Simulation summary

tetragonal intermetallic VRhZn (space group P4/nmm), -1% biaxial strain in the (001) plane
functional: PET-OMAD-S (machine-learned potential)
volume per atom: 13.2 A^3/atom

rhombohedral Ca2PtGaO6 (calcium platinum gallium oxide) (space group R-3), at 12 GPa
functional: HSE06
N(E) within ~0.2 eV of E_F: 0.265 states/eV per atom

orthorhombic Al2PSb (space group Pmc21), +2.4% uniaxial strain along [001], other dimensions held
functional: r2SCAN
mean NN distance: 2.468 Å
minimum first-shell coordination distance d_min of P: 2.397 Å
d_max from P to its first coordination shell: 2.437 Å

rhombohedral In4AlAs3Sb2 (space group R3m), +1.5% biaxial strain in the (0001) plane, other dimensions held
functional: optB88-vdW
N(E) within ~0.2 eV of E_F: 0.043 states/eV per atom